Calculated properties

r²SCAN gives Zr3Co7Cu2 in R-3m a magnetic moment per atom of 0.55 μB/atom.

r²SCAN predicts that MnPd4Al5 in P4/mmm has an average volume per atom of 14.2 Å³/atom.

r2SCAN+rVV10 gives CsYP2Se7 in C2 a VB1–VB2 splitting of 0.14 eV.

r²SCAN predicts that RbTa(AsO4)2 in C2/m has a r²SCAN energy gap without spin-orbit interaction of 3.61 eV.

r²SCAN gives monoclinic Na3Ca2NpS6 in C2/m, No. 12 an average Bader volume per Na atom of 9.5 Å^3, an average Bader volume per Ca atom of 13.2 Å^3, an average Bader volume per Np atom of 18.1 Å^3 and an average Bader volume per S atom of 33.6 Å^3.

r2SCAN+rVV10 predicts that triclinic C9H8N2S5 in P-1, No. 2 has a mean Bader charge on carbon atoms of 0.11 e, a mean Bader charge on hydrogen atoms of 0.10 e, a mean Bader charge on nitrogen atoms of -1.32 e and a mean Bader charge on sulfur atoms of 0.17 e.

r²SCAN predicts that monoclinic strontium peroxide in C2/c, No. 15 has a slope of Eg versus pressure of 22.9 meV/GPa, a calculated band gap volume deformation potential of -1.69 eV and a bulk modulus of 73.8 GPa.

r²SCAN gives orthorhombic Sr2PtAuAl4 in Amm2, No. 38 a G of 38.5 GPa, an elastic modulus (E) of 95.4 GPa, a Poisson coefficient of 0.24, a density ρ of 6.18 g/cm³, a bulk modulus of 58.1 GPa and an AU of 0.67.

r²SCAN gives trigonal Ba3CdTe2O9 in P-3m1, No. 164 an absorption cross section per unit volume of a small sphere in water from 400 to 700 nm of 7.0 μm²/μm³ and an absorption cross section per unit volume of a small sphere in water from 700 to 1350 nm of 18 μm²/μm³.

r²SCAN gives tetragonal NiRhSi2 in P4mm, No. 99 an average Bader volume per Ni atom of 12.0 Å^3, an average Bader volume per Rh atom of 16.4 Å^3 and an average Bader volume per Si atom of 10.6 Å^3.

HSE predicts that monoclinic C4H5LiO2 in C2/c, No. 15 has a calculated direct band gap of 5.19 eV and a calculated band gap with SOC of 5.02 eV.

r²SCAN predicts that orthorhombic LaAu3Zn2 in Cmcm, No. 63 has a lightness (L*) of 81, a redness (a*) of -1, a CIELAB b* (+ yellow, − blue) of 5 and a C*ab of 6.